Computed values

formula, space group, case, theory, remark, result
BaCa(O₂)₂, P1̄, "(001)-oriented surface, outermost layer CaO₂, subsurface O, from the bulk band edges", r2SCAN meta-GGA, -, ionization potential 3.73 eV
Ti2AlC MAX phase, P63/mmc, "(10-11) surface, ending in half a plane of C over Al", r2SCAN meta-GGA, -, outer atoms move out from slab middle (C) -0.26 Å
CoMn₂O₆, P3̄1m, -, r2SCAN+U+rVV10, -, calculated layer band gap 2.12 eV; calculated layer least direct gap within one spin 2.25 eV
Ta2Sb2S7, Imm2, "Cl on S's site, site 4d at 0 0.39 0.58, in the growth that favours it most", r2SCAN+rVV10 with HSE06 band edges, further charges may be stable, formation energy with Fermi level at valence band top (charge +1) 0.64 eV; formation energy with Fermi level at valence band top (charge 0) 1.28 eV